Calculations on orthorhombic Ti4Al (No. 74) with EAM (force field) yield a volume of 17.3 Å³/atom.

With MACE-MPA-0 (machine-learned potential), we obtain for orthorhombic CoPt5 (No. 65) a volume of 15.0 Å³/atom.

With r2SCAN+rVV10, we obtain for monoclinic BiTe2 (No. 12) a volume of 35.1 Å³/atom.

Calculations on orthorhombic NiAuSn8Sb10 (No. 65) with PET-OMat-S (machine-learned potential) yield a volume of 27.9 Å³/atom.

With HSE06, we obtain for InBiSe2 (R3m) a volume of 30.1 Å³/atom.

With PET-OMAD-S (machine-learned potential), we obtain for monoclinic CaCuGa2Sn (No. 5) a volume of 20.1 Å³/atom.

With r²SCAN, we obtain for monoclinic Sr2BiSbO2S3 (No. 8) a volume of 22.4 Å³/atom.

With PBEsol, we obtain for orthorhombic NaGaPH (No. 36) a volume of 16.9 Å³/atom.